Computed values

According to r2SCAN+U, CaCrO6SrTi [#7] (gap: own, wavelength: 589, thickness: 500) has a calculated height of the onset of absorption above the band gap of 0.24 eV, a calculated Kane energy of the transition across the least direct gap of 0.00 eV, a refractive index at 589 nm of 2.71 and a birefringence at 589 nm of 0.290.